dissociation of adsorbed Si2H6 into 2 adsorbed SiH3 on Ru(10-15) at a Si precoverage of 5.9 nm⁻², 1.35 nm² cell / r²SCAN+rVV10//rev-vdW-DF2 (remark: not checked against measurements; an adsorbate has partly split; an adsorbed state may be short-lived; it may split as it lands) / reaction energy for separately adsorbed reactants and products -1.85 eV
monoclinic ZrO2 (space group P21/c, no. 14), Y_Zr–C_O center, charge +2, spin 1/2, on the O site with 3 Zr at a mean 2.09 Å, about C1 symmetry, nucleus: C with 2 O at 1.37 to 1.40 Å, 2 Zr at 2.31 to 2.54 Å and 1 Y at 2.67 Å, part of the defect and with the most spin / r²SCAN on HSE06 geometries (remark: in a test radical the isotropic part was over 25% off the all-electron value) / A_iso(¹³C) 124 MHz / ¹³C anisotropic hyperfine parameter b (A∥ = a + 2b) 57.7 MHz